Simulation summary

r2SCAN-D4//ωB97X-D3(BJ) run on gas-phase dissociative electron attachment e⁻ + Sn(MeCp)2 → Sn(MeCp) + MeCp⁻ (remark: not checked against measurements) finished: thermochemical reaction threshold ΔE(0 K) = 1.01 eV